Calculated properties

- surface reaction PH3_ads → PH2_ads + H_ads on RuAl(110), Al/Ru termination: rev-vdW-DF2 (remark: the saddle is mainly another motion than the bond's breaking) r(P···H) of the scissile bond in the transition structure 1.44 Å, abs(ν_imag) at the TS, rigid slab 77 cm^-1, net QTAIM charge on the adsorbate in the transition state 0.06 e, ZPE correction to Ea,fwd -0.02 eV